Computed values

At the PBE0-D3(BJ)//ωB97X-D3(BJ) level, the gas-phase dissociation AlHF → AlF + H (remark: not checked against measurements) shows a bond strength (BDE, 0 K) of 1.44 eV.

According to PBE0-D3(BJ)//ωB97X-D3(BJ), the gas-phase dissociation Si(nPr)(OMe)3 → Si(OMe)3 + nPr (remark: not checked against measurements) has a bond strength (BDE, 0 K) of 3.82 eV.

At the r2SCAN-D4//ωB97X-D3(BJ) level, the gas-phase dissociation Ru(CO)3(PF3) → Ru(CO)3 + PF3 (remark: not checked against measurements) shows a bond strength (BDE, 0 K) of 1.76 eV.

At the B2GP-PLYP-D3(BJ)//ωB97X-D3(BJ) level, the gas-phase dissociation Si(O)Me → SiMe + O (remark: not checked against measurements) shows a bond strength (BDE, 0 K) of 6.12 eV.

According to PBE0-D3(BJ)//ωB97X-D3(BJ), the gas-phase dissociation MoO2Cl2(NHMe2) → MoO2Cl2 + HNMe2 (remark: not checked against measurements) has a bond strength (BDE, 0 K) of 0.92 eV.

At the PBE0-D3(BJ)//ωB97X-D3(BJ) level, the gas-phase dissociation SbH2Et → SbHEt + H (remark: not checked against measurements) shows a bond strength (BDE, 0 K) of 2.73 eV.

At the PBE0-D3(BJ)//ωB97X-D3(BJ) level, the gas-phase dissociation Ru(C6H6)(chd) → Ru(C6H6) + chd (chd: 1,3-cyclohexadiene) (remark: not checked against measurements) shows a bond strength (BDE, 0 K) of 3.51 eV.

At the CCSD(T)//ωB97X-D3(BJ) level, the unimolecular decomposition of GeBrI(g) to GeI(g) and Br(g) (remark: not checked against measurements) shows a bond strength (BDE, 0 K) of 3.29 eV.

At the r2SCAN-D4//ωB97X-D3(BJ) level, the gas-phase dissociation SiF3(SMe) → SiF2(SMe) + F (remark: not checked against measurements) shows a bond strength (BDE, 0 K) of 6.69 eV.

At the ωB97M-V//ωB97X-D3(BJ) level, the gas-phase dissociation Ir(acac)(C2H4) → Ir(acac) + C2H4 (acac: acetylacetonato) (remark: not checked against measurements) shows a bond strength (BDE, 0 K) of 2.47 eV.

According to PBE0-D3(BJ)//ωB97X-D3(BJ), the gas-phase dissociation BiO → Bi + O (remark: not checked against measurements) has a bond strength (BDE, 0 K) of 3.47 eV.

At the CCSD(T)//ωB97X-D3(BJ) level, the gas-phase dissociation BMe3(NCMe) → BMe3 + MeCN (NCMe: acetonitrile) (remark: not checked against measurements) shows a bond strength (BDE, 0 K) of 0.15 eV.

According to ωB97M-V//ωB97X-D3(BJ), the gas-phase dissociation hmds → (CH3)2SiNSi(CH3)3 + CH3 (parent molecule: bis(trimethylsilyl)aminyl radical) (remark: not checked against measurements) has a bond strength (BDE, 0 K) of 1.61 eV.

At the B2GP-PLYP-D3(BJ)//ωB97X-D3(BJ) level, the unimolecular decomposition of HfOF₂(g) to HfOF(g) and F(g) (remark: not checked against measurements) shows a bond strength (BDE, 0 K) of 6.28 eV.

At the PBE0-D3(BJ)//ωB97X-D3(BJ) level, the gas-phase dissociation Me2S2 → CH3SS + CH3 (parent molecule: dimethyl disulfide) (remark: not checked against measurements) shows a bond strength (BDE, 0 K) of 2.40 eV.

According to r2SCAN-D4//ωB97X-D3(BJ), the gas-phase dissociation Rh(iPr-amd)(CO)2 → Rh(CO)2 + iPr-amd (iPr-amd: N,N'-diisopropylacetamidinato) (remark: not checked against measurements) has a bond strength (BDE, 0 K) of 3.97 eV.